First-principles data

When AlGa2PAs2 (space group Cm, #8) (+2% biaxial strain in the (001) plane) is calculated with HSE06@PBE, the computed smallest direct gap is 1.788 eV.
We ran r2SCAN+D3(BJ) on Sb2As2Se3Te3 (space group Pm, #6) and found that its computed smallest direct gap is 0.445 eV.
When Al3PAs2 (space group P3m1, #156) (+3% shear strain between [11-20] and [0001]) is calculated with HSE06+D3(BJ), the computed smallest direct gap is 2.801 eV.
We ran MS2 on defect chalcopyrite HgGa2Se4 (space group I-4) and found that its computed smallest direct gap is 1.363 eV. Measurements on it find a smallest direct gap of 1.95 eV (thiogallate, 300 K, optical).